Task: estimate the SevenNet-l3i5 (machine-learned potential) result for monoclinic Al4N2PSb (#8) (remark: without LO-TO splitting).
Answer: highest-frequency Γ mode without LO–TO splitting 522 cm^-1

Task: estimate the mBJ result for 2H-BaNiO3 (P63/mmc).
Answer: theoretical VBM–CBM gap 2.7 eV

Task: estimate the PBEsol result for trigonal HgPb2S4Zn (#156).
Answer: theoretical VBM–CBM gap 0.8 eV

Task: estimate the rVV10 result for rhombohedral InSb3Se2Te4 (#160) (at the lattice parameters of BiSb3Se2Te4) (remark: doubtful: the gap is so narrow that the bands may be crossed or inverted).
Answer: theoretical Eg (direct) 0.140 eV

Task: estimate the HSE06 result for monoclinic K2S4SnTh (#10) (remark: doubtful: it includes the strain energy of another functional's geometry).
Answer: ΔHf -1.5 eV atom⁻¹

Q: What does r2SCAN give for rhombohedral AsFr4PZn (#160)?
A: The V/N is 47 Å3/atom.

Task: estimate the PET-OMat-S+D3(BJ) (machine-learned potential) result for rhombohedral AgGeP (#160).
Answer: shear modulus (VRH average) 21.01 GPa, modulus of elasticity (Hill average) 56.63 GPa, single-crystal elastic constant C11 97.58 GPa, single-crystal elastic constant C12 19.80 GPa, single-crystal elastic constant C13 31.57 GPa and single-crystal elastic constant C33 253.4 GPa

Task: estimate the LDA result for Sr2PdCuN (P4/mmm).
Answer: theoretical VBM–CBM gap 0.0 eV